With SCAN, we obtain for LiNbO3-type MgTiO<sub>3</sub> a m<sub>h</sub>* (harmonic average over directions) of 1.889 m_0. Calculations on BaPbSn<sub>2</sub>O<sub>6</sub> (Cm, monoclinic) with r²SCAN yield a density of 8.060 g cm⁻³, a mean NN distance of 2.169 angstrom, a cell length a of 5.845 angstrom, a lattice parameter b of 5.813 angstrom, a unit-cell edge length c of 8.222 angstrom and a lattice parameter β (conventional cell) of 90.00 degrees. With r²SCAN, we obtain for NbCuBr<sub>2</sub>F (P2/m, monoclinic) a ΔE<sub>f</sub> of -0.87 eV/atom. Calculations on magnetite (Fe<sub>3</sub>O<sub>4</sub>) (Fd-3m, cubic) with GGA-PBE yield a total magnetic moment per atom of 0.57 μ_B/atom. When Fe3O4 (Fd-3m) is measured, the saturation moment per atom is 0.586 μB (magnetite, 0 K). With GFN1-xTB (tight binding), we obtain for RuNi3Si8 (Cmmm) an average volume per atom of 15.2 Å^3/atom. Calculations on PdNi (R-3m) (+2% biaxial strain in the (0001) plane) with DFT-LDA yield a total magnetic moment per atom of 0.51 μ_B/atom. With r²SCAN, we obtain for LiCoPbO<sub>4</sub> (Imma, orthorhombic) a highest spin moment of any atom of 0.000 μB. Calculations on HfTaSe<sub>4</sub> (P2/m, monoclinic) with PBE+D3(BJ) yield an average volume per atom of 22.4 Å^3/atom.